arsenic(II) sulfide (space group Pbcn), substitutional Br on the S site (Br_S), Wyckoff 8d, x = 0.13, y = 0.12, z = 0.45, optimal growth conditions for forming this defect by r2SCAN+rVV10 with HSE06 band edges -> formation energy ΔEf with the Fermi level at the center of the bandgap 1.12 eV